First-principles data

RPBE on rescaled r2SCAN geometries gives B bound to the Nb vacancy in NbSi₂ (P6₂22) (remark: not checked against measurements) a log10 of the vacancies per host atom needed to trap half of the B (100 °C) of -8.0, a log10 of the vacancies per host atom needed to trap half of the B (400 °C) of -4.9 and a log10 of the vacancies per host atom needed to trap half of the B (800 °C) of -3.5.
PBEsol on rescaled r2SCAN geometries gives B bound to the Si vacancy in VSi₂ (P6₂22) (remark: not checked against measurements) a log10 of the vacancies per host atom needed to trap half of the B (100 °C) of -34.8, a log10 of the vacancies per host atom needed to trap half of the B (400 °C) of -19.9 and a log10 of the vacancies per host atom needed to trap half of the B (800 °C) of -13.0.
RPBE on rescaled r2SCAN geometries predicts that B bound to the Mo vacancy in Mo₂C (Pbcn) (remark: not checked against measurements) has a log10 of the vacancies per host atom needed to trap half of the B (100 °C) of -11.4, a log10 of the vacancies per host atom needed to trap half of the B (400 °C) of -6.7 and a log10 of the vacancies per host atom needed to trap half of the B (800 °C) of -4.5.